Calculated properties

EAM (force field) gives orthorhombic NiAl₃ in #47 (under biaxial strain of +1.6% in the (001) plane) a volume of 14.0 Å^3/atom. PET-OMat-S (machine-learned potential) predicts that orthorhombic CrCo₂ in #63 (under biaxial strain of +2% in the (001) plane) has a volume of 11.0 Å^3/atom. SCAN predicts that BaPbTi2O6 in Amm2 (+2.4% uniaxial strain along [010]) has a volume of 12.9 Å^3/atom. PET-OMat-S (machine-learned potential) predicts that tetragonal Fe₂Co₃Cu₃ in #115 (-1% uniaxial deformation along [110]) has a volume of 11.4 Å^3/atom.